compound & symmetry & system & functional & mean electron mass [m_e] \\
\hline
Al2Se3 & Pna21 & uniaxially strained by +1.6% along [100], zero transverse strain & DFT-r2SCAN & 0.17 \\
Al6Se5S & P3m1 & - & EV93 & 0.58 \\